Simulation summary

compound & system & theory & remark & result \\
\hline
B2H6 adsorbed on bare Mo(110) & coverage 0.89 per nm², reacted: split into B2H5 (on Mo) and H (on Mo), 2 B-H bonds opened & RPBE & - & shortest bond length between an B atom of the adsorbate and an Mo atom of the surface 2.31 Å \\
Ru/Cu(110) (single adatom, 3% biaxial compression) & - & transition-state theory on RPBE with r2SCAN+rVV10's prefactor & not checked against measurements; the adatom is metastable, as it's lower once it enters or rearranges the surface & single-path hopping rate in the most favourable direction at 25 °C 2.8e+06 s⁻¹; single-path hopping rate in the most favourable direction at 100 °C 4.5e+07 s⁻¹; single-path hopping rate in the most favourable direction at 250 °C 1e+09 s⁻¹; single-path hopping rate in the most favourable direction at 400 °C 6e+09 s⁻¹ \\